DFT results

Task: estimate the DFT-PBEsol result for the La₂Cu₂O₅(100) surface (C2/m) (6.1 Å film).
Answer: surface formation energy 0.58 J/m^2

Task: estimate the DFT-r2SCAN result for the TaMo₂Si₆(100) surface (C2/m) (5.9 Å film).
Answer: surface formation energy 2.34 J/m^2

Task: estimate the DFT-PBEsol result for the Ir₂Co(001) surface (I4/mmm) (10.9 Å film).
Answer: surface formation energy 3.25 J/m^2

Task: estimate the SevenNet-l3i5 (machine-learned potential) result for the Zr₆C₃N₂(110) surface (C2/m) (14.1 Å film).
Answer: surface formation energy 1.85 J/m^2

Q: What does vdW-DF-cx give for the (11-20) surface of BaZrP2 (R-3m) (3.9 Å film) (remark: doubtful: it includes the strain energy of another functional's geometry)?
A: The surface formation energy is 0.84 J/m^2.

Q: What does DFT-PBEsol give for the (001) surface of TlMnCl3 (Pnma) (7.2 Å film)?
A: The surface formation energy is 0.13 J/m^2.

Q: What does DFT-r2SCAN give for the (100) face of HfS (hafnium monosulfide) (I4₁md) (11.8 Å film)?
A: The surface formation energy is 1.73 J/m^2.

Q: What does EAM (force field) give for the TaWMo₂(010) surface (Immm) (9.0 Å film)?
A: The surface formation energy is 2.27 J/m^2.